Calculated properties

crystal & symmetry & method & result \\
\hline
ThAlNaO$_{4}$ & I4mm & DFT-r2SCAN & crystallographic density D$_{x}$ 7.04 g cm⁻³; energy relative to competing phases 155 meV/atom; cohesive energy 6.39 eV atom⁻¹ \\
HgMgCeLi & F$\bar{4}$3m & DFT-r2SCAN & crystallographic density D$_{x}$ 6.39 g cm⁻³; cohesive energy 2.12 eV atom⁻¹; density of states at the Fermi level 1.74 per eV per atom \\
K7Si3C32F21 & P1 & r²SCAN+rVV10 & crystallographic density D$_{x}$ 2.27 g cm⁻³; energy relative to competing phases 102 meV/atom; cohesive energy 6.10 eV atom⁻¹ \\
AcAgO$_{2}$ & R$\bar{3}$m & DFT-r2SCAN & crystallographic density D$_{x}$ 7.18 g cm⁻³; energy relative to competing phases 8 meV/atom; cohesive energy 5.34 eV atom⁻¹ \\
BiTl$_{2}$NaF$_{6}$ & C2/c & r²SCAN+rVV10 & crystallographic density D$_{x}$ 7.34 g cm⁻³; cohesive energy 3.78 eV atom⁻¹ \\
UPtAs & Cc & DFT-r2SCAN & crystallographic density D$_{x}$ 13.17 g cm⁻³; cohesive energy 5.65 eV atom⁻¹; density of states at the Fermi level 0.717 per eV per atom \\
MgNa$_{2}$Se$_{2}$ & Pbcn & r²SCAN+rVV10 & crystallographic density D$_{x}$ 2.98 g cm⁻³; energy relative to competing phases 19 meV/atom; cohesive energy 3.23 eV atom⁻¹ \\
NpOsPt & P3m1 & DFT-PBE & crystallographic density D$_{x}$ 18.71 g cm⁻³; energy relative to competing phases 55 meV/atom; cohesive energy 6.64 eV atom⁻¹; density of states at the Fermi level 2.25 per eV per atom \\